A V_Si center in tetragonal ZrSiO4 [I41/amd, #141] (lowest-energy structure taken separately for each charge) was studied in HSE (remark: not checked against measurements), where its ΔEf (q = -4, EF = E_VBM) at a hydrostatic volume change ΔV/V0 = -1.5% equals 305 meV, its ΔEf (q = -4, EF = E_VBM) at a hydrostatic volume change ΔV/V0 = +1.5% equals -335 meV, its E_form(ε_biax = -2%) − E_form(ε_biax = 0), (001) plane, q = -4, EF = EV equals 319 meV, its E_form(ε_biax = +2%) − E_form(ε_biax = 0), (001) plane, q = -4, EF = EV equals -462 meV, its change in defect formation energy at -1% strain under uniaxial stress along [100] for charge state -4, most favorable orientation, Fermi level at the VBM equals 81 meV and its change in defect formation energy at +1% strain under uniaxial stress along [100] for charge state -4, most favorable orientation, Fermi level at the VBM equals -102 meV.
a slab model of the antipolar orthorhombic Pbca HfO2 (100) surface (free-standing, 6 cation layers) (NH3 adsorbed on both surfaces at 1 per 26 Å² each, indexed to lattice parameters 10.0, 5.2 and 5.0 Å) was studied in one-shot HSE06 on r²SCAN+rVV10 orbitals and geometries (remark: not checked against measurements; sensitive to the arrangement of H; the k-mesh can miss a band edge), where its average bulk-based EA of the two surfaces equals 0.41 eV.
A Mn_Ga center in monoclinic indium gallium zinc oxide (InGaZnO4) [P2/m, #10] (Ga and Zn ordered in rows, charge 0, spin 2, about Cs symmetry, nucleus: Ga with 5 O at 1.90 to 2.08 Å, 3.03 Å from the atom with the most spin) was studied in DD-PBE0 on HSE06 geometries (remark: the isotropic part lacks core polarization), where its isotropic hyperfine parameter a(⁶⁹Ga) equals 15.7 MHz and its b(⁶⁹Ga) (axial hf term, A∥ = a + 2b) equals 0.98 MHz.
An O atom (bonded to 3 In; to 4 In without the defect; 3.79 Å from the defect) at interstitial H (charge -1; as a hydroxyl; nearest metals Ga at 2.4 Å, Zn at 2.5 Å, Zn at 2.5 Å, In at 2.5 Å and Zn at 2.6 Å) in amorphous In-Ga-Zn oxide (In:Ga:Zn = 2:1:3) was studied in LAK on r²SCAN geometries (remark: such values missed their lab check; a learned potential made the glass; it may ionize in a larger cell; metals trap two of the electrons, and in HSE06 such forms are almost never as stable as charge +1; includes a lasting rearrangement of the glass), where its ¹⁷O quadrupole coupling C_Q (eQV_zz/h) equals 3.29 MHz.
the gas-phase reaction Ru(Me-amd)2 + H2O → Ru(OH)(Me-amd) + HMe-amd (Me-amd: N,N'-dimethylacetamidinato) was studied in PBE0-D3(BJ) (remark: not checked against measurements), where its heat of reaction at 298 K (ΔH, negative if exothermic) equals 127.7 kJ/mol and its ΔrS(298 K, 1 bar) equals 45 J/(mol K).
Within r²SCAN+rVV10, the etch step (*Ge)(*Si)(*SiH)SiF + HF(g) → (*Si)(*SiH)SiF2 + *GeH (HF breaking the Si-Ge back bond; Ge in place of one of the site's Si neighbours) on dimer-reconstructed Si(100)-(2×1) surface with each dimer atom capped by one H (in-plane supercell area: 1.18 nm2) (remark: not checked against measurements) is found to have an initial-state adsorption energy E_ads (negative values indicate binding) of -0.38 eV and a reaction energy ΔEr from the isolated reactants to the product of -0.72 eV.
Within DFT-LDA, tetragonal ZrO2 (P42/nmc) (in-plane lattice fixed to the polar phase's (111) plane at -1% biaxial strain, most stable orientation of this phase) (remark: not checked against measurements) is found to have a mean optical dielectric constant of 5.60.
the isolated neutral C–Bi diatomic system (lowest electronic state found, unrestricted calculation) was studied in scalar-relativistic r²SCAN, where its total spin squared ⟨S²⟩ at an interatomic distance of 1.8 Å equals 0.87 and its total spin squared ⟨S²⟩ at an interatomic distance of 2 Å equals 1.28.
Within HSE, monoclinic (P21/c) Hf0.5Zr0.5O2 with Bi on 12.5% of the cation sites and compensating vacancies on 3.12% of the O sites (stress-free, one quasi-random Hf14Zr14Bi4O62 cell) (remark: not checked against measurements) is found to have a smallest pseudocubic lattice constant of 5.189 Å, an intermediate pseudo-cubic cell parameter of 5.226 Å and a longest cell edge in the pseudocubic setting of 5.412 Å.
nitrogen incorporated in place of oxygen in the amorphous In2O3 network (O site, d(O–In) = 2.12, 2.13, 2.26, 2.36 Å in the pristine structure) was studied in DD-PBE0 (remark: a learned potential made the glass; not checked against measurements, and a related check on crystals missed; a single hole may be bound too weakly; one site in one model), where its defect correlation energy U_eff equals -0.32 eV.
CH3C(CH3)N(a) → CH3C(CH2)N(a) + H(a) on the Mo(110) facet was studied in rev-vdW-DF2, where its C–H distance in the transition state, breaking bond equals 1.44 Å, its TS imaginary mode frequency with a frozen slab (absolute value) equals 849 cm-1, its q_Bader(ads) at the TS equals -1.11 e and its zero-point vibrational energy correction to the forward reaction barrier equals -0.13 eV.
Within LAK, Pd2Tl [Pnma] (r2SCAN structure, axes b < a < c) is found to have a resistivity–mean free path product for transport along a, constant-λ approximation of 29.5 ×10⁻¹⁶ Ω m², a ρ₀λ product along b (constant mean free path approximation) of 12.8 ×10⁻¹⁶ Ω m², a ρ₀λ product along c (constant mean free path approximation) of 10.9 ×10⁻¹⁶ Ω m² and a resistivity scaling figure of merit ρλ (constant-λ approximation, from orientation-averaged σ) of 14.7 ×10⁻¹⁶ Ω m².
Ru (hcp) bicrystal with a (30-37) symmetric tilt boundary, rotation axis [1-210] was studied in GGA-PBEsol (remark: not checked against measurements), where its work of separation into two free surfaces equals 5.70 J/m².
Within r²SCAN-D4/SMD//B3LYP-D4, Si–O bond cleavage in Si(NHSiH3)2(OH)-OSiH3 (silicon oxynitride cluster model) by H2O in aqueous solution (associative reaction in pure water with 3 more waters included explicitly) (remark: this method missed its lab check) is found to have a G_rel of the reactant complex (RC) at 25 °C, with the infinitely separated reactants set to zero of 12.0 kJ/mol, a Gibbs free energy change for forming the intermediate adduct from the separated reactants at 25 °C of 71.8 kJ/mol and a relative Gibbs energy of the post-reaction complex (25 °C, separated reactants as zero) of 22.4 kJ/mol.
The adsorbed product of the step N-MoCl4* + N2H4 → N-MoCl3(NHNH2)* + HCl (earlier: MoCl5 binds at N-H and loses Cl as HCl) on (0001)-oriented β-Si3N4 with surface concentrations of 6.0 × 10¹⁴ NH2/cm² and 6.0 × 10¹⁴ NH/cm² (at a coverage of 0.67/nm²) was studied in r²SCAN on r²SCAN+rVV10 geometries (remark: the product may have lower forms), where its ΔE_vac (adsorbate-covered minus adsorbate-free surface) equals 1.46 eV.
Within HSE06-D3(BJ)//r²SCAN+rVV10, the reaction Hf* + F* + H2(g) → HfH* + HF(g) at the added Hf atom (originally bonded to 6 F) on HfF4(100) slab with one more HfF4 unit (in-plane supercell area: 1.52 nm2) (remark: not checked against measurements) is found to have a reaction energy of the ligand uptake step of 1.87 eV.